Simulation summary

[RPBE//rev-vdW-DF2] loss of one F atom from adsorbed Al(CH3)ClF to the surface, forming Al(CH3)Cl* and F*, on Al-terminated Al3Ti(110): forward barrier E_a,fwd, referenced to the adsorbed reactant = 0.54 eV, transition-state level on the energy profile, with the gas-phase reactant as zero = -0.52 eV
[transition-state theory on r2SCAN+rVV10] bare Ru(0001), reaction Ru(dmbd)(CO)3 → C9H9O3Ru* + H* (by C-H scission; Ru(dmbd)(CO)3 = tricarbonyl(2,3-dimethylbutadiene)ruthenium) at a full inhibitor layer of butanal (bound by butanal → C4H7O* + ½ H2; 3.8 per nm²), 1.57 nm² cell, gas at 10 Pa (remark: not checked against measurements; an unconfirmed saddle; the inhibitors move aside, over an unknown barrier; with estimated vibrations): log10 of the first-order pre-exponential factor for reaction of the adsorbed species in s⁻¹ at 250 °C = 11.7, log10 of the surface reaction rate constant relative to the adsorbed state, k in s⁻¹, T = 250 °C = -2.9
[PBEsol ΔSCF on HSE06 geometries] HfO2/SiO2 on Si0.5Ge0.5(001) pseudomorphically strained to Si, Si atom (bonded to 1 H at 1.49 Å, 2 Si at 2.37 to 2.43 Å and 1 Ge at 2.41 Å; 0.5 Å into the Si0.5Ge0.5 from the Si0.5Ge0.5/SiO2 interface at the channel's upper face) in a stack (remark: atoms' shifts narrowly missed their lab check; one small model of the interface; the alloy is an ordered stand-in; the frozen core made Si's shifts 12% too large in test molecules): Si 2p XPS peak shift toward higher binding energy from the average position inside the Si0.5Ge0.5 = 0.12 eV, initial-state contribution to the Si 2p core-level shift relative to the mean line inside the Si0.5Ge0.5 = -0.10 eV, electronic relaxation contribution to the Si 2p BE shift from the average over interior silicon atoms of the Si0.5Ge0.5 = 0.22 eV
[r2SCAN+rVV10] clean Ge(001)-(2×1) with its surface layer replaced by Si, reaction SiH4(g) → SiH3* + H* (dissociative adsorption) at the two atoms of one dimer (bare Si and bare Si), in-plane supercell area 2.56 nm²: d(Si–Si) at the TS (bond formed) = 2.83 Å, TS distance between the H and Si atoms that become bonded = 1.61 Å, transition-state interatomic distance of the Si–H bond broken in the reaction = 1.70 Å, lower bound on ν‡ (imaginary mode, absolute value) = 162 cm^-1
[PBE0-D3(BJ) on r2SCAN+rVV10 geometries] As2Se3 (amorphous), reaction As-Se + H2O → As-OH + H-Se of one molecule with one As-Se bond, single reaction site picked for a low TS: breaking bond 2.52 Å, first shell of attacked As 3 Se, first shell of leaving Se 2 As, angle at leaving atom 87° (remark: a learned potential made the glass): computed Γ-point band gap of the cell before the molecule is introduced = 2.62 eV, computed band gap E_g of the simulation cell (Γ point, pre-reactive complex) = 2.54 eV, computed zone-center band gap of the transition-state supercell = 2.57 eV, computed product-state energy gap of the cell at the Gamma point = 2.55 eV
[ωB97X-D3(BJ)] gaseous TiF3⁺, singlet, cation of: titanium trifluoride: q_Hirshfeld(Ti) = 1.30 e, Hirshfeld partial charge on each fluorine atom = -0.10 e
[HSE06 hybrid DFT] O-site N dopant in amorphous InGaZnO (In/Ga/Zn = 3/1/2), in place of an O atom that had three In neighbors at 2.08, 2.09 and 2.12 Å, Fermi level at the bottom of the conduction band, with 1/2 N2 and 1/2 O2 as references (remark: a learned potential made the glass; not checked against measurements, and a related check on crystals missed; one site in one model): formation energy at charge +1 = 5.43 eV, formation energy at charge -1 = 4.31 eV
[PBEsol + transition-state theory with r2SCAN vibrations] intermetallic LiAl (space group Fd-3m, #227), Al self-interstitial (Al_i) (remark: the same calculation in r2SCAN missed its lab check on diffusion in compounds; its lowest form is Al on Li's site plus Li interstitial): base-10 logarithm of the defect diffusivity in cm²/s at 300 °C = -4.4
[ωB97M-V/C-PCM//B3LYP-D4] Ge-Si bond breaking by HF(aq) in SiGe modeled as a GeF3-SiH3 cluster, 1 M etchant, 3 more waters treated explicitly, associative channel (remark: this method missed its lab check; the change with temperature is unreliable; ωB97M-V's barriers for Ge and SiGe are far above those from measured etch rates): log10 of the per-bond transition state theory rate in s⁻¹ at 80 °C in 1 M etchant = -16.6
[r2SCAN meta-GGA] monoclinic HfO2, Ru dopant on a Hf site (RuHf), net spin moment: 1 μB for charge -3, 0 μB for charge -4, metastable defect configuration for charge -3 (remark: one charge is never the lowest (negative U); the carrier changes its orbital on the way; one vibration describes it poorly; the host also self-traps holes; such barriers missed their lab check, and real ones can be far lower): Marcus activation energy for hole capture by the defect in charge state -4 = 0.85 eV
[DD-r2SCAN] wurtzite GaN (space group P63mc, #186), Rh interstitial (Rh_i), net magnetization 0 μB (q = +3), 1 μB (q = +2) (remark: from an extrapolated curve; such barriers missed their lab check, and real ones can be far lower): classical barrier to electron trapping by the defect in charge state +3, from configuration-coordinate curves = 1.35 eV
[PBEsol ΔSCF on r2SCAN+rVV10 geometries] Si(100)-p(2×2) (clean, buckled dimers), surface Si atom (bonded to 3 Si, and to Ga of the adsorbate; 0.2 Å below the adsorbate-free surface's top heavy atom) beside reacted GaEt3 (split into C4H10Ga (on Si) and C2H5 (on Si)), coverage 0.85 × 10¹⁴ cm⁻² (remark: its lab check passed, but had no case like this; other products may be lower): Si 2p3/2 XPS binding energy referred to the vacuum level of the surface before adsorption and calibrated to a single measured peak = 104.06 eV, ΔBE(Si 2p3/2) vs. the substrate peak = -0.28 eV
[transition-state theory on optB88-vdW//r2SCAN+rVV10] β-Si3N4(0001) with 6.0 OH/nm² and 6.0 NH/nm², reaction Ru(tmm)(CO)3 → Ru(tmm)(CO)2* + CO (Ru(tmm)(CO)3 = tricarbonyl(trimethylenemethane)ruthenium) at a full inhibitor layer of bis(dimethylamino)dimethylsilane (bound by SiMe2(NMe2)2 + H* → SiC4H12N* + C2H7N; 2.0 per nm²), less one molecule per cell,, lateral cell area 1.50 nm², under 10 Pa of gas (remark: not checked against measurements; the reference layer relaxed to a lower form; the slab has a lower form; with estimated vibrations): Arrhenius activation energy of the surface reaction starting from the adsorbed state at 250 °C = 1.58 eV, log10 of the surface reaction rate constant relative to the adsorbed state, k in s⁻¹, T = 250 °C = -1.5, log10(k_rev/s⁻¹) at 250 °C = 10.9, log10 of the reaction probability at 250 °C = -11.3
[r2SCAN-D4//ωB97X-D3(BJ)] reactant complex of the gas-phase abstraction Pt(CH3)2(cod) + CH3 → Pt(cyclo[CH2CH2CHCHCH2CHCHCH])(CH3)2 + CH4, doublet; cod: 1,5-cyclooctadiene (remark: not checked against measurements): H_rel (298 K, separated reactants as zero) = -29.0 kJ mol⁻¹
[transition-state theory on optB88-vdW//r2SCAN+rVV10 (no better than guessing on published processes)] clean Ru(0001) compared with amorphous SiO2 with an OH density of 4.1 nm⁻², initial uptake of AlCl3 after the inhibitor (dimethylamino)trimethylsilane (100 Pa; a layer with a one-molecule gap in each cell wherever it stays), partial pressure of the precursor: 10 Pa (remark: r2SCAN+rVV10 missed its lab check on sticking probabilities; first steps on ideal surfaces, not a film's selectivity; one patch of a glass that a learned potential made; the reference surface relaxed to a lower form; the slab has a lower form; this approach missed its lab check on selectivity; uptake on Ru(0001) may be too high; uptake on SiO2 may be too high): log10(R_Ru(0001)/R_SiO2) for uptake at 150 °C = 0.0, log10(R_Ru(0001)/R_SiO2) for uptake at 250 °C = 0.0
[HSE06 (partly with r2SCAN force constants) + T-matrix and Boltzmann transport] zinc-blende GaAs (space group F-43m, #216), O interstitial (O_i), net charge -2 per defect, number density 1 x 10^20/cm^3, scattering by free charge carriers excluded (remark: the same calculation in r2SCAN missed its lab check on dopants that give free carriers; the defect's scattering is probably a little low): average defect scattering rate of 0.5 THz phonons from the force-constant difference alone = 0.060 ns⁻¹, average defect scattering rate of 1 THz phonons from the force-constant difference alone = 1.1 ns⁻¹, average defect scattering rate of 1.5 THz phonons from the force-constant difference alone = 8.6 ns⁻¹, average defect scattering rate of 2 THz phonons from the force-constant difference alone = 78 ns⁻¹, average defect scattering rate of 3 THz phonons from the force-constant difference alone = 66 ns⁻¹, average defect scattering rate of 4 THz phonons from the force-constant difference alone = 70 ns⁻¹